Simulation summary

DFT-r2SCAN gives manganese atom replacing aluminum at the Σ3 [11̄0](111) symmetric tilt grain boundary in IrAl of CsCl type (substitutional at the most compressed Al site, one solute per 0.62 nm²) (remark: not checked against measurements) a segregation energy from a substitutional site in bulk IrAl (negative if bound) of 0.38 eV.